{"formula": "1,3-CHD* → cyclo[CH₂CHCHCHCHCH]* + H* on the Ru(101̄1) surface", "case": "chd: 1,3-cyclohexadiene", "xc": "optB88-vdW//rev-vdW-DF2", "remark": "the same calculation in rev-vdW-DF2 missed its lab check; the top lies below the separated reactants or products", "activation barrier from the adsorbed reactant [eV]": -0.07, "energy of the transition state relative to the gas-phase reactant [eV]": -2.56}
{"formula": "reaction Mo(CH2CHCH2)Cp(CO)* → MoCp(CO)* + CH2CHCH2* on Mo(110)", "xc": "r2SCAN+rVV10//rev-vdW-DF2", "remark": "the same calculation in rev-vdW-DF2 missed its lab check", "activation barrier from the adsorbed reactant [eV]": 0.32}